Within DFT-LDA, a sheet of TaS2 (two layers, parallel, S over S) is found to have an electronic density of states near the Fermi level (within about 0.2 eV) of 0.757 states/eV per atom.